DFT results

We ran DFT-r2SCAN on Cd substituting for Cu in AgCu2O4 (C2/c) (1 in 8) and found that its DOS within ~0.4 eV of EF is 0.355 states/eV per atom. We ran HISS on a Sb_Bi center in rhombohedral bismuth (R-3m, #166) (1-in-32 replacement) (remark: doubtful) and found that its DOS within ~0.4 eV of EF is 0.089 states/eV per atom. When a Zr_Hf center in Hf4Ir3Cu (I4/mmm, #139) (25% Zr-doped) is calculated with DFT-PBEsol, the DOS within ~0.4 eV of EF is 0.622 states/eV per atom. We ran DFT-PBEsol on Sn6Ge14As (Cm, #8) (intermediate pair) and found that its DOS within ~0.4 eV of EF is 0.223 states/eV per atom. We ran HSE12s on HfNi2B2 (I4/mmm, #139) and found that its DOS within ~0.4 eV of EF is 0.359 states/eV per atom. We ran DFT-PBEsol on a Be_Pt center in Pt2B (P6_3/mmc, #194) (1-in-16 replacement) and found that its DOS within ~0.4 eV of EF is 0.432 states/eV per atom. We ran HSE06+D3(BJ) on an I_Te center (site 1 of 2) in Pt4SSe5Te2 (P3m1, #156) (1-in-6 replacement) and found that its DOS within ~0.4 eV of EF is 0.243 states/eV per atom. We ran rev-vdW-DF2 on a La_Y center in YTaN2 (R-3m, #166) (1-in-7 replacement) and found that its DOS within ~0.4 eV of EF is 0.339 states/eV per atom.